Simulation summary

* trigonal LaH2I in P-3m1, no. 164, +5.4% shear strain between [11-20] and [0001]: HSE06+D3 (remark: without LO-TO splitting) highest zone-center phonon frequency 1062 cm-1